Calculated properties

At the N12-SX level, Sn3SeTe2(11-20) [P-3m1, No. 164] (slab thickness = 4.4 Å) shows a theoretical lowest direct band-gap energy E_dir of 1.696 eV.
According to DFT-PBEsol, the (101) surface of AuAlS2 [P42/m] (8.3 Å film) has a theoretical lowest direct band-gap energy E_dir of 2.188 eV.
According to HISS+SOC, ordered InSe0.5S0.5(100) [Pmn2_1, No. 31] (slab thickness = 10.1 Å) has a theoretical lowest direct band-gap energy E_dir of 2.177 eV.
At the rVV10 level, a sheet of ScSiSe3 [R-3] (1 layer) shows a theoretical lowest direct band-gap energy E_dir of 1.401 eV.
In experiments on bulk Si (BC8, Ia-3), the band gap is 0.03 eV (direct). According to DFT-HSE06, Si-III(110) (hydrogen-terminated film, 7.0 Å thick) has a theoretical lowest direct band-gap energy E_dir of 1.683 eV.
According to DFT-PBEsol, Pb3S2I2 [C2/m, No. 12] has a theoretical lowest direct band-gap energy E_dir of 1.284 eV.
According to HSEsol, Sr2CuO2Br(11-20) [R-3m, No. 166] (slab thickness = 4.0 Å) has a theoretical lowest direct band-gap energy E_dir of 2.967 eV.
According to HSEsol, Sc2Ag2SnS6(010) [C2/m, No. 12] (slab thickness = 5.6 Å) has a theoretical lowest direct band-gap energy E_dir of 2.033 eV.
According to GW (G0W0 from PBEsol), Ca2MgO3(001) [Immm, No. 71] (slab thickness = 4.9 Å) has a theoretical lowest direct band-gap energy E_dir of 3.342 eV.
According to HSE06+D3, InGa5Se5S [Cm] has a theoretical lowest direct band-gap energy E_dir of 1.857 eV.
According to HSE03, a sheet of PdSe6I2 [P-1, No. 2] (layer count 2) has a theoretical lowest direct band-gap energy E_dir of 1.712 eV.
According to DFT-HSE06, Ge2Si [C2, No. 5] has a theoretical lowest direct band-gap energy E_dir of 1.345 eV.